Simulation summary

According to linear response in r2SCAN, Nb9Mo7 (Pm-3m) has an electron-phonon interaction constant λ of 0.32.

At the r²SCAN level, the (11-20) facet of trigonal Ta2Ba4O9 (No. 150) shows an E_surf of 0.79 J m⁻².